Compound, Case, Theory, Remark, Free-surface segregation energy from a substitutional site in bulk Cu (negative if bound) (solute at its most stable site on either fracture surface) [eV]
Zn solute at the Σ9(221)[11̄0] STGB in fcc Cu, one solute atom per 0.77 nm², r²SCAN, not checked against measurements, -0.29